low-cristobalite SiO₂(101) (single-silanol coverage: 4.9 nm⁻²), band of the bend of OH bonded to Si (the lower in wavenumber of 2 such; one mode per cell) at the reacting site after the step O-HfCl3* + iPrOH → O-HfCl2(OiPr)* + HCl (earlier: HfCl4 binds at O-H and loses Cl as HCl), A_cell = 1.6 nm² by rev-vdW-DF2 (remark: such values missed their lab check in r2SCAN+rVV10; the product may have lower forms) → harmonic vibrational frequency 861 cm^-1
a-HfO₂ with 6.7 surface OH sites per nm², band of the antisymmetric Hf-O stretch of OH bonded to two Hf (one mode per cell) at the reacting site after the step O-H* + HfCl4 → O-HfCl3* + HCl, A_cell = 1.2 nm² by r2SCAN+rVV10 (remark: such values missed their lab check in r2SCAN+rVV10; one small patch, and a learned potential made the glass; the product may have lower forms) → harmonic vibrational frequency 519 cm^-1